First-principles data

- barium strontium magnesium oxide (BaSr2Mg3O6) in C2: DFT (PBEsol) static dielectric constant ε0 11.9
- SrSbO3 in R3: DFT (PBEsol) static dielectric constant ε0 47.5
- ZnIn2S4 in P-42m: DFT (PBEsol) static dielectric constant ε0 10.2
- Sn3SiO8 in Immm: DFT (PBEsol) static dielectric constant ε0 14.7
- rubidium calcium zinc sulfide (Rb2CaZn2S4) in C2/m: r2SCAN+D4 static dielectric constant ε0 8.9
- Ac2O2BrCl in P4mm: DFT (PBEsol) static dielectric constant ε0 13.8
- Ba2MgS2I2 in I4/mmm: DFT (PBEsol) static dielectric constant ε0 11.9
- SbAsP6 in R3: DFT (PBEsol) (remark: doubtful) static dielectric constant ε0 31.2
- cesium lead bromide (Cs2PbBr4) in C2/m: DFT (PBEsol) (remark: doubtful) static dielectric constant ε0 11.6
- magnesium silver indium sulfide (Mg2AgInS4) in Cm: DFT (PBEsol) (remark: doubtful) static dielectric constant ε0 9.4
- Mg3ZnGa2P2N8 in P1: r2SCAN+D3(BJ)-ATM static dielectric constant ε0 8.8
- Na2SnI2Cl2 in Cmmm: DFT (PBEsol) (remark: doubtful) static dielectric constant ε0 15.4